Computed values

reaction Ru(chd)(CO)3* → Ru(CO)3* + chd* on Ru(10-15) precovered with 11.8 H per nm², 1.69 nm² cell, chd: 1,3-cyclohexadiene | rev-vdW-DF2 (remark: this method missed its lab check on clean surfaces' barriers; an adsorbed state may be short-lived; DFT didn't follow the whole path) | E$_a$ from the adsorbed reactant 1.26 eV
Al(CH$_3$O)(CH$_3$)* → Al(CH$_3$O)* + CH$_3$* on aluminum-terminated D0₂₃-phase ZrAl$_3$(110) | optB88-vdW//rev-vdW-DF2 (remark: the same calculation in rev-vdW-DF2 missed its lab check) | E$_a$ from the adsorbed reactant 0.95 eV
reaction CoCp(CO)2* → Co(cyclo[CCHCHCHCH])(CO)2* + H* on Co/Si-terminated CoSi(100) precovered with 5.1 I per nm², cell cross-section 1.56 nm^2 | r²SCAN+rVV10//rev-vdW-DF2 (remark: the same calculation in rev-vdW-DF2 missed its lab check on clean surfaces' barriers; the barrier may be too high, as the path starts above the reactants' lowest state; the slab's lower magnetic state isn't used) | E$_a$ from the adsorbed reactant 0.61 eV | saddle-point energy with respect to the gaseous reactant -0.06 eV | coverage-induced shift of the transition-state energy from its clean-surface value, both relative to the gas phase 2.37 eV
the reaction SiIN(CH3)2* → SiN(CH3)2* + I* on Mo/Si-terminated tetragonal MoSi2(110) | rev-vdW-DF2 (remark: this method missed its lab check; an adsorbate has partly split; the saddle has no imaginary mode on a rigid slab) | E$_a$ from the adsorbed reactant 0.12 eV
the reaction Ti(CH3)2Cp2* → Ti(CH3)2(Cp)* + (Cp)* on Si/Ti-terminated Ti5Si3(0001) | r²SCAN+rVV10//rev-vdW-DF2 (remark: the same calculation in rev-vdW-DF2 missed its lab check; run without spin, with rev-vdW-DF2's change with spin added; the program warned about an electronic state; the path may rise further; only an estimate, as no saddle converged) | E$_a$ from the adsorbed reactant 0.42 eV | saddle-point energy with respect to the gaseous reactant -1.50 eV
reaction Al(Cp)* → Al* + (Cp)* on Al/Cu-terminated θ-CuAl2(101) | r²SCAN+rVV10//rev-vdW-DF2 (remark: the same calculation in rev-vdW-DF2 missed its lab check) | E$_a$ from the adsorbed reactant 0.55 eV | saddle-point energy with respect to the gaseous reactant -1.45 eV
reaction Ni(iPr-amd)2* → Ni(CH3CH(CH3)NC(CH3)NC(CH3)CH3)(iPr-amd)* + H* on Al/Ni-terminated NiAl(110) precovered with 21.9 Ni per nm², 1.64 nm² cell, iPr-amd: N,N'-diisopropylacetamidinate | optB88-vdW//rev-vdW-DF2 (remark: the same calculation in rev-vdW-DF2 missed its lab check on clean surfaces' barriers; the program warned about an electronic state) | E$_a$ from the adsorbed reactant 1.22 eV | saddle-point energy with respect to the gaseous reactant -3.59 eV
dissociation step N$_2$H$_4$(ad) → 2 NH$_2$(ad) on Mo(110) initially covered with 2.3 × 10¹⁴ acac per cm², 1.75 nm² cell, acac: acetylacetonate | RPBE//rev-vdW-DF2 (remark: the layer has a lower arrangement that the search missed) | E$_a$ from the adsorbed reactant 0.43 eV
the reaction NiCl2* → NiCl* + Cl* on Ni-terminated δ-Ni2Si(100) (axes b < a < c) precovered with 13.4 Si per nm², 1.05 nm² cell | r²SCAN+rVV10//rev-vdW-DF2 (remark: the same calculation in rev-vdW-DF2 missed its lab check on clean surfaces' barriers; the surface itself rearranges; it may split as it lands; the saddle is mainly another motion than the bond's breaking) | E$_a$ from the adsorbed reactant 0.16 eV
Ti(CH$_3$)Cl$_3$* → Ti(CH$_2$)Cl$_3$* + H* on the Si-terminated C54 TiSi$_2$(111) surface with 17.6 H/nm² preadsorbed, cell cross-section 1.36 nm^2 | r²SCAN+rVV10//rev-vdW-DF2 (remark: the same calculation in rev-vdW-DF2 missed its lab check on clean surfaces' barriers; the surface itself rearranges; the layer rearranges into a higher form than its reference, and a lower one may exist; it may split as it lands; the layer has a lower arrangement that the search missed; the search may have missed a lower arrangement of the layer; may include a further rebuilding of the surface) | E$_a$ from the adsorbed reactant 1.54 eV
the reaction Hf(NH2)Cp2Cl2* → HfCp2Cl2* + NH2* on Hf/N-terminated HfN(100) | optB88-vdW//rev-vdW-DF2 (remark: the same calculation in rev-vdW-DF2 missed its lab check; an adsorbate's ring lies on the surface, and has nearly left its metal) | E$_a$ from the adsorbed reactant 1.34 eV
SiH$_4$* → SiH$_3$* + H* on Cl-precovered Ni/Si-terminated NiSi(111) (6.9 Cl/nm²), cell cross-section 1.16 nm^2 | r²SCAN+rVV10//rev-vdW-DF2 (remark: the same calculation in rev-vdW-DF2 missed its lab check on clean surfaces' barriers) | E$_a$ from the adsorbed reactant 0.38 eV